Simulation summary

According to r2SCAN, Hf3Ga2Al2 (space group Immm) has a volume of 18 Å³ per atom.
According to r2SCAN, Ca2Ni3GaAs4 (space group P-4m2) has a volume of 17 Å³ per atom.
At the r2SCAN level, Ba3Ag2Ge3 (space group Cmcm) shows a volume of 30 Å³ per atom.
At the r2SCAN level, Na2PbF6 (space group P42/mnm) shows a volume of 15 Å³ per atom.
At the r2SCAN level, Cu2AgAu3 (space group P4/mmm) shows a volume of 15 Å³ per atom.
At the r2SCAN level, Ag2GeF6 (space group P21/c) shows a volume of 14 Å³ per atom.
According to r2SCAN+rVV10, Li(NH3)At (space group P21) has a volume of 17 Å³ per atom.
According to r2SCAN, Sr2PtCu3Sb4 (space group P-4m2) has a volume of 23 Å³ per atom.
At the r2SCAN level, Ca3ScIn4 (space group P4/mmm) shows a volume of 27 Å³ per atom.
At the r2SCAN level, Zr6CoPt2 (space group Amm2) shows a volume of 20 Å³ per atom.
According to r2SCAN, NaVN2 (space group I-42d) has a volume of 13 Å³ per atom.
At the r2SCAN level, CoNi5Zn6 (space group Cmmm) shows a volume of 12 Å³ per atom.
At the r2SCAN+rVV10 level, CsCaAsS4 (space group P21/m) shows a volume of 28 Å³ per atom.
According to r2SCAN+rVV10, TlAcTiS4 (space group P21/m) has a volume of 28 Å³ per atom.
At the r2SCAN+U level, K2LiFeCl6 (space group Fm-3m) shows a volume of 24 Å³ per atom.
At the r2SCAN level, VW6Mo (space group Cmmm) shows a volume of 16 Å³ per atom.
At the r2SCAN+U+rVV10 level, VS2F5 (space group P1) shows a volume of 16 Å³ per atom.
According to r2SCAN+rVV10, InCmSe2 (space group R-3m) has a volume of 29 Å³ per atom.
At the r2SCAN level, La12MgSi5 (space group Immm) shows a volume of 31 Å³ per atom.
According to r2SCAN+U+rVV10, RbNaMnCl4 (space group P21/m) has a volume of 28 Å³ per atom.
According to r2SCAN, CaFeNiGe2 (space group I-4m2) has a volume of 17 Å³ per atom.
At the r2SCAN+rVV10 level, Ba2PdCuBi2 (space group P-6m2) shows a volume of 31 Å³ per atom.
At the r2SCAN level, Hf4SnC3 (space group P63/mmc) shows a volume of 15 Å³ per atom.
According to r2SCAN+rVV10, Ba5Al2S8 (space group Cmce) has a volume of 27 Å³ per atom.
At the r2SCAN level, TiPdAs (space group Pnma) shows a volume of 16 Å³ per atom.
At the r2SCAN+rVV10 level, Fr2CuI5 (space group Fmmm) shows a volume of 46 Å³ per atom.
According to r2SCAN, Mg4TiTa3N8 (space group R-3m) has a volume of 10 Å³ per atom.
According to r2SCAN, MgPdPtAu (space group Pmmm) has a volume of 16 Å³ per atom.
At the r2SCAN level, LaYPdZn (space group Amm2) shows a volume of 25 Å³ per atom.
According to r2SCAN, BaNb2O3(PO4)2 (space group R-3m) has a volume of 15 Å³ per atom.
According to r2SCAN, Ni3RuRh3 (space group P63/m) has a volume of 12 Å³ per atom.
According to r2SCAN+rVV10, C14H15NO5 (space group P-1) has a volume of 9 Å³ per atom.